formula	space group	expt.	method	D_calc [g/cm3]	formation energy with respect to competing phases [meV/atom]	atomization energy per atom [eV per atom]
Eu2SiS4	P2_1	Eu2SiS4 (monoclinic, P21/m): density 4.561 g/cm³ (single crystal, calculated from X-ray cell)	r²SCAN+rVV10	4.71	-39	4.93